Computed values

hexagonal TiAu2 in P6/mmm, no. 191 by PET-OMat-S (machine-learned potential) → ΔEf -0.34 eV atom⁻¹